[r²SCAN] tetragonal Al1 Pt6 Zn1 (P4/mmm, No. 123): Fermi-level DOS including spin-orbit effects = 0.78 per eV per atom, cohesive energy with SOC = 5.01 eV atom⁻¹
[r²SCAN] rhombohedral Ag1 Au4 Ga2 La1 (R-3m, No. 166): DOS at the Fermi level = 0.32 per eV per atom
[r2SCAN+rVV10] monoclinic Cs3 Np1 Se6 U2 (C2/m, No. 12): net magnetization = 0.83 Bohr magnetons per atom
[r2SCAN+rVV10] rhombohedral Ba1 Ca1 Ni1 Zn1 (R3m, No. 160): shear modulus = 8.9 GPa, Young's modulus = 23.9 GPa, Poisson ratio (ν) = 0.34, density ρ = 4.15 g/cm³, bulk modulus −V(∂P/∂V) = 24.0 GPa, Ranganathan–Ostoja-Starzewski anisotropy index = 1.6
[r2SCAN+rVV10] monoclinic O5 V2 (P21/c, No. 14): Bader partial charge averaged over V sites = 2.29 e, Bader partial charge averaged over O sites = -0.92 e
[r²SCAN] hexagonal Mg1 Sc1 Zn1 (P63/mmc, No. 194): number of electrons in occupied 3d states per Sc atom = 2.3, band center ε_3d − E_F of occupied Sc states = -1.32 eV, number of electrons in occupied 3d states per Zn atom = 9.9, band center ε_3d − E_F of occupied Zn states = -7.25 eV
[r²SCAN] L21 YbAu2In: distance between the nearest gold and indium atoms = 3.01 angstrom, distance between the nearest ytterbium and gold atoms = 3.01 angstrom
[r²SCAN] orthorhombic La1 Zn2 (Imma, No. 74): maximum ρλ over the transport axes = 15.3 ×10⁻¹⁶ Ω m²
[r2SCAN+U shifted to the HSE06 gap] monoclinic Mo1 O6 Pa1 Pb2 (C2/m, No. 12): RI at 589 nm (38° from the c axis) = 2.69, refractive index at 589 nm for light polarized at 28° to b = 2.74, principal refractive index at 589 nm (12° from a) = 2.87
[r2SCAN+rVV10] monoclinic C9H6F3N (P21/c, No. 14): E above hull = 321 meV per atom, cohesive energy of the solid = 5.14 eV atom⁻¹, density ρ = 1.64 g/cm³
[r2SCAN+rVV10] monoclinic Ge1 Se4 Sr2 (P21, No. 4): effective hole mass parallel to b = 0.34 m0, effective hole mass along a direction tilted 3° from the normal to the b–c plane = 2.8 m0, m_h at 3° to [001] = 5.2 m0
[r²SCAN] cubic Ni1 Se1 Sn1 (P213, No. 198): C11 = 186 GPa, C12 = 54.1 GPa, C44 = 48.2 GPa
[r2SCAN+rVV10] orthorhombic Cs2 Ni1 Te2 (Immm, No. 71): splitting of the top two valence bands = 0.34 eV
[r²SCAN] AgZn5Al4 (C2/m): average Bader volume per Ag atom = 20.4 Å^3, average Bader volume per Zn atom = 16.2 Å^3, average Bader volume per Al atom = 13.2 Å^3
[r2SCAN+rVV10] rhombohedral In1 Se8 Ti4 (R-3m, No. 166): optical absorption per unit volume of a small spherical particle in water between 400 and 700 nm = 17 μm²/μm³, optical absorption per unit volume of a small spherical particle in water between 700 and 1350 nm = 7.1 μm²/μm³
[r²SCAN] A15 Ti3Hg (Pm-3n): DOS at the Fermi level = 0.83 per eV per atom
[HSE06] tetragonal Pm1 Rb1 Te4 (P4/nbm, No. 125) (remark: 4f levels left out): calculated VBM–CBM gap = 0.76 eV
[r²SCAN] orthorhombic ordered Mg3Ga0.5Al0.5 (Amm2, No. 38): L* (CIELAB colour) = 95, a* value = 0.00, yellowness (b*) = 0.00, CIELAB chroma = 0.00
[r²SCAN] tetragonal Ga4 Rh5 Zn1 (P4/mmm, No. 123): C11 = 327 GPa, C12 = 152 GPa, C13 = 150 GPa, C33 = 322 GPa, C44 = 92.1 GPa, C66 = 95.1 GPa
[r²SCAN] Ca3Ir8B6 (Fmmm): interband ε_2 at 3 eV = 14, interband ε_2 at 5 eV = 8.3
[r2SCAN with spin–orbit coupling] Al2WO6 (P42/mnm): SOC-induced valence-band spin splitting = 0.00 meV, VB spin-splitting coefficient α = 0.00 eV Å, conduction band spin-splitting energy = 0.00 meV, linear spin-splitting coefficient of the conduction band = 0.00 eV Å
[r²SCAN] monoclinic Ag1 O6 Ti1 W1 (C2/c, No. 15): band gap pressure coefficient = 6.7 meV/GPa, calculated dE_g/d ln V = -0.58 eV, normalized volume derivative of the magnetic moment, (V/M)(dM/dV) = 0.21, bulk modulus −V(∂P/∂V) = 86.7 GPa
[r2SCAN+U shifted to the HSE06 gap] MgCr2O2(PO4)2 (P-1): RI at 589 nm (5° from the c axis) = 1.30, principal refractive index at 589 nm (46° from a) = 2.03, refractive index at 589 nm for light polarized at 33° to b = 2.39
[r²SCAN] tetragonal Ag3 Pt1 Ti8 (P4/mmm, No. 123): plasma frequency = 3.41 eV, RMS Fermi velocity = 3.81 ×10⁵ m/s, ρ_0λ product = 17.2 ×10⁻¹⁶ Ω m², min. plasma freq. = 2.60 eV, largest principal value of ω_p = 3.76 eV, product of resistivity and electron mean free path along the most favourable axis = 14.6 ×10⁻¹⁶ Ω m²
[r²SCAN] monoclinic Al1 Na3 O8 P2 (C2/m, No. 12): effective mass of holes in a direction inclined at 18° to [101] = 1.3 m0, effective hole mass parallel to b = 1.5 m0, effective mass of holes in a direction inclined at 8° to [10−1] = 11 m0
[r2SCAN+rVV10] monoclinic Bi1 In1 Na2 Se4 (P2/m, No. 10): E above hull = 14 meV per atom, cohesive energy of the solid = 3.21 eV atom⁻¹, density ρ = 5.67 g/cm³, formation energy E_f calculated with spin–orbit coupling (SOC) = -0.883 eV atom⁻¹
[r2SCAN shifted to the HSE06 gap with spin–orbit coupling] LiPb2YSe4 (P2/m): principal refractive index at 589 nm (30° from a) = 3.63, refractive index at 589 nm for light polarized along b = 3.65, RI at 589 nm (11° from the c axis) = 3.92
[r²SCAN] CaCu3P2 (C2/m): Ca 3d projected DOS at the Fermi level (states/eV per Ca atom) = 0.15, Cu 3d projected DOS at the Fermi level (states/eV per Cu atom) = 0.072, P 3p projected DOS at the Fermi level (states/eV per P atom) = 0.21
[r²SCAN] tetragonal Al1 Cu2 Ga1 Ni2 Ti2 (P-4m2, No. 115): shear modulus = 64.2 GPa, Young's modulus = 171 GPa, Poisson ratio (ν) = 0.33, density ρ = 7.06 g/cm³, bulk modulus −V(∂P/∂V) = 167 GPa, Ranganathan–Ostoja-Starzewski anisotropy index = 2.4
[r²SCAN] orthorhombic Ge4 Ni4 Pr3 (Immm, No. 71): Pr 5d projected DOS at the Fermi level (states/eV per Pr atom) = 0.78, Ni 3d projected DOS at the Fermi level (states/eV per Ni atom) = 0.75, Ge 4s projected DOS at the Fermi level (states/eV per Ge atom) = 0.021, Ge 4p projected DOS at the Fermi level (states/eV per Ge atom) = 0.47
[r²SCAN] WIr (P4/mmm), 193Ir Mössbauer spectrum: δ_IS (Ir, rel. to Ir metal) = 0.77 mm/s
[r2SCAN+U] SrFe2O4 (P21/m): E above hull = 20 meV per atom, density ρ = 4.99 g/cm³